Simulation summary

tetragonal Al$_{3}$Hf [I4/mmm], D022 structure by PBEsol on rescaled r2SCAN geometries (remark: not checked against measurements) -> ballistic conductance per cross-sectional area of the bulk crystal for [001] transport at 300 K 0.474 ×10¹⁵ S/m²